Computed values

inverse Heusler Fe2CoSi (F-43m) was studied in HSE12s, where its calculated E_gap equals 0.00 eV. Within HSE06, Ba3Ga3Si2SbO14 (P321) is found to have a calculated E_gap of 5.37 eV. Fe5Ni3 (I4/mmm) was studied in PBEsol, where its calculated E_gap equals 0.00 eV. Within HSE06, CoRuCu10 (Pm) is found to have a calculated E_gap of 0.00 eV. Co2Cu5Al (R-3m) (-0.75% uniaxial strain along [0001]) was studied in r2SCAN, where its calculated E_gap equals 0.00 eV. Within HSE06, Zr3Pd2PtIn3 (P-62m) is found to have a calculated E_gap of 0.00 eV. Within r2SCAN, ordered Sr0.5Ca0.5O (P-3m1) is found to have a calculated E_gap of 3.52 eV. Within PBEsol, ordered Cd0.8Mg0.2S (I-4m2) is found to have a calculated E_gap of 1.35 eV. Within HSE06, Zr8Ir5RhMn2 (Cm) is found to have a calculated E_gap of 0.00 eV. CoNi4Cu3 (P2/m) was studied in HISS, where its calculated E_gap equals 0.00 eV. Mg5ZnSe3Te3 (P3m1) was studied in TPSSh, where its calculated E_gap equals 2.50 eV. Within r2SCAN, Ni3Al (Cmmm) is found to have a calculated E_gap of 0.00 eV. Measurements on Ni3Al (Cu3Au type, Pm-3m) find a band gap of 0 eV (a metal, no gap). Within GW (G0W0 from PBEsol), Sc5GaN6 (C2/m) (+1% biaxial strain in the (001) plane) is found to have a calculated E_gap of 1.50 eV. RaAg2SiTe4 (I222) was studied in r2SCAN, where its calculated E_gap equals 0.26 eV. C6H2B2Cl2Se4 (P-1) was studied in LDA, where its calculated E_gap equals 2.79 eV. Within r2SCAN, LiScPb2O6 (P-31m) is found to have a calculated E_gap of 1.87 eV.